DFT results

Task: estimate the DFT (r2SCAN) result for Cu(Hf) in monoclinic hafnium(IV) oxide (space group P21/c) (total spin moment of 2 μB in the -1 charge state and 1 μB in the -2 charge state, with a metastable structure in the -1 charge state) (remark: such energies were too low in their lab check).
Answer: vertical emission energy if radiative (electron capture at charge -1) 2.18 eV